According to r2SCAN+rVV10, amorphous Sn8As20Te42Se30 (remark: a learned potential made the glass) has a mass density of 5.161 g/cm3, a modulus of elasticity of 17.5 GPa, an average coordination number of 2.42, an average distance between bonded atoms of 2.629 Å and a formation energy of -0.00479 eV atom⁻¹.